First-principles data

compound; space group; theory; volume per atom [Å3/atom]
SrAl₂HfO₆; Imm2; SevenNet-0+D3(BJ) (machine-learned potential); 10.3